Calculated properties

Task: estimate the r2SCAN+rVV10 result for a surface O atom (bonded to Si, and to Mo of the adsorbate; accepting 2 H bonds from O; 0.4 Å below the adsorbate-free surface's top heavy atom) beside reacted Mo(NMe2)4 (turned into C8H25MoN4 (with H from the slab, on O)) on amorphous SiO2 with 4.1 OH per nm² (coverage 0.69 per nm²) (remark: one small patch, and a learned potential made the glass; the surface is metastable, as it has a lower form; other products may be lower).
Answer: bond length O-Si 1.59 Å, bond length O-Mo (to the adsorbate) 2.37 Å and shortest hydrogen-bond length from H to its acceptor (accepted from O) 1.50 Å